First-principles data

We ran r2SCAN+rVV10 on amorphous C54Si22N14O10 (density 2.592 g/cm³) (remark: a learned potential made the glass) and found that its elastic modulus (E) is 228 GPa, its average coordination number is 3.19, its mean bond length is 1.621 angstrom, its formation energy per atom is -0.311 eV atom⁻¹ and its P is -2.0 GPa.
When amorphous C54H30Si16 (density 2.154 g/cm³) is calculated with r2SCAN+rVV10 (remark: a learned potential made the glass), the elastic modulus (E) is 146 GPa, the average coordination number is 3.55, the mean bond length is 1.705 angstrom, the formation energy per atom is 0.224 eV atom⁻¹ and the P is 3.8 GPa.
When amorphous Ge12Te88 is calculated with r2SCAN+rVV10 (remark: a learned potential made the glass), the elastic modulus (E) is 19.3 GPa and the formation energy per atom is 0.101 eV atom⁻¹.
We ran r2SCAN+rVV10 on amorphous Si68N32 at 2.447 g/cm³ (remark: a learned potential made the glass) and found that its elastic modulus (E) is 149 GPa, its average coordination number is 3.67, its mean bond length is 2.065 angstrom, its formation energy per atom is -0.407 eV atom⁻¹ and its P is -4.3 GPa.
We ran r2SCAN+rVV10 on amorphous C51B49 (density 2.808 g/cm³) (remark: a learned potential made the glass) and found that its elastic modulus (E) is 448 GPa, its average coordination number is 4.31, its mean bond length is 1.622 angstrom, its formation energy per atom is 0.414 eV atom⁻¹ and its P is 13 GPa.
We ran r2SCAN+rVV10 on amorphous C56H44 at 1.827 g/cm³ (remark: a learned potential made the glass) and found that its elastic modulus (E) is 122 GPa, its average coordination number is 3.39, its mean bond length is 1.467 angstrom, its formation energy per atom is 0.122 eV atom⁻¹ and its P is 7.8 GPa.
When amorphous B52N21H17Si10 (density 1.729 g/cm³) is calculated with r2SCAN+rVV10 (remark: a learned potential made the glass), the elastic modulus (E) is 101 GPa, the average coordination number is 4.13, the mean bond length is 1.728 angstrom, the formation energy per atom is -0.262 eV atom⁻¹ and the P is -2.4 GPa.
When amorphous Si79N14H7 at 2.344 g/cm³ is calculated with r2SCAN+rVV10 (remark: a learned potential made the glass), the elastic modulus (E) is 117 GPa, the mean bond length is 2.220 angstrom, the formation energy per atom is -0.00120 eV atom⁻¹ and the P is -0.54 GPa.
We ran r2SCAN+rVV10 on amorphous C48H27Si25 (density 2.115 g/cm³) (remark: a learned potential made the glass) and found that its elastic modulus (E) is 145 GPa, its mean bond length is 1.823 angstrom, its formation energy per atom is 0.186 eV atom⁻¹ and its P is -2.5 GPa.
When amorphous Si50N25H17O8 (density 2.467 g/cm³) is calculated with r2SCAN+rVV10 (remark: a learned potential made the glass), the elastic modulus (E) is 132 GPa, the average coordination number is 3.52, the mean bond length is 1.942 angstrom, the formation energy per atom is -0.706 eV atom⁻¹ and the P is 0.79 GPa.
We ran r2SCAN+rVV10 on amorphous C56B26Si10N8 (density 3.048 g/cm³) (remark: a learned potential made the glass) and found that its elastic modulus (E) is 448 GPa, its average coordination number is 3.94, its mean bond length is 1.638 angstrom, its formation energy per atom is 0.291 eV atom⁻¹ and its P is 14 GPa.
When amorphous Si53H35N7C5 (density 2.178 g/cm³) is calculated with r2SCAN+rVV10 (remark: a learned potential made the glass), the elastic modulus (E) is 90.5 GPa, the average coordination number is 3.90, the mean bond length is 2.210 angstrom, the formation energy per atom is 0.0110 eV atom⁻¹ and the P is 4.1 GPa.
We ran r2SCAN+rVV10 on amorphous C43Si31H26 at 2.373 g/cm³ (remark: a learned potential made the glass) and found that its elastic modulus (E) is 194 GPa, its mean bond length is 1.870 angstrom, its formation energy per atom is 0.0788 eV atom⁻¹ and its P is -1.3 GPa.
We ran r2SCAN+rVV10 on amorphous C51H49 at 1.626 g/cm³ (remark: a learned potential made the glass) and found that its elastic modulus (E) is 70.9 GPa, its average coordination number is 3.41, its mean bond length is 1.468 angstrom, its formation energy per atom is 0.0658 eV atom⁻¹ and its P is 5.8 GPa.
We ran r2SCAN+rVV10 on amorphous N46Si45C9 (density 2.861 g/cm³) (remark: a learned potential made the glass) and found that its elastic modulus (E) is 264 GPa, its mean bond length is 1.808 angstrom, its formation energy per atom is -0.813 eV atom⁻¹ and its P is -8.5 GPa.
When amorphous C65B28H7 at 1.862 g/cm³ is calculated with r2SCAN+rVV10 (remark: a learned potential made the glass), the elastic modulus (E) is 169 GPa, the average coordination number is 3.30, the mean bond length is 1.528 angstrom, the formation energy per atom is 0.412 eV atom⁻¹ and the P is -2.4 GPa.